DFT results

Ru<sub>2</sub>Al [#164], in the Cu<sub>2</sub>Al lattice
functional: r²SCAN
electronic DOS in a window of about ±0.2 eV centered on the Fermi energy: 0.311 states/eV per atom
spin polarisation near the Fermi level: -24.25 %
maximum site-projected spin moment: 1.410 Bohr magnetons

Hf<sub>2</sub>Ti<sub>2</sub>GeSi [#99]
functional: GGA-PBEsol
electronic DOS in a window of about ±0.2 eV centered on the Fermi energy: 0.804 states/eV per atom
modulus of rigidity (Hill average): 72.47 GPa
VRH Young's modulus: 186.6 GPa
C<sub>11</sub>: 191.2 GPa
C<sub>12</sub>: 136.5 GPa
C<sub>13</sub>: 90.17 GPa

CoMoCu [#129], in the TiMoCu lattice
functional: GGA-PBEsol
electronic DOS in a window of about ±0.2 eV centered on the Fermi energy: 0.825 states/eV per atom

Fe<sub>3</sub>PdB<sub>2</sub> [#42]
functional: PBEsol+SOC
electronic DOS in a window of about ±0.2 eV centered on the Fermi energy: 0.582 states/eV per atom
maximum site-projected spin moment: 2.299 Bohr magnetons
maximum on-site orbital magnetic moment (absolute value): 0.043 Bohr magnetons